Formula; System; Method; Quadrupole coupling eQVzz/h of ⁶⁷Zn [MHz]; Net spin on the atom (in its Voronoi cell) [electrons]
ZnO (zinc(II) oxide); silver on the zinc site (Ag_Zn), charge +1, spin 1, about Cs symmetry, nucleus: Zn with 4 O at 1.95 to 2.02 Å, 3.42 Å from the atom with the most spin, mean of 3 alike; DD-PBE0 on HSE06 geometries; 12.0; 0.003